{"compound": "Sr2ZrRuO6", "space_group": "C2/m", "system": "+1.5% uniaxial strain along [100]", "method": "PBEsol", "d_max from Ru to its first coordination shell [Å]": 1.981, "avg. transverse strain εT [%]": -0.463}
{"compound": "SRO", "space_group": "Imma", "method": "PBE", "d_max from Ru to its first coordination shell [Å]": 2.006}
{"compound": "RuCoPtSi6", "space_group": "Imm2", "system": "-1% biaxial strain in the (100) plane", "method": "PBE", "d_max from Ru to its first coordination shell [Å]": 2.454, "lattice strain perpendicular to the (100) planes [%]": 1.287}
{"compound": "Ru2GeSi", "space_group": "P2_1", "system": "-0.8% uniaxial strain along [001]", "method": "PBEsol", "d_max from Ru to its first coordination shell [Å]": 2.953, "avg. transverse strain εT [%]": 0.295}